DFT results

When PbGaIO6 [#149] is calculated with r²SCAN, the electron mass (in the ab plane) is 0.57 m_e and the electron mass (along c) is 0.52 m_e.
We ran r²SCAN on Ti2FeRh5B2 [#127] and found that its volume is 12.5 Å³ per atom.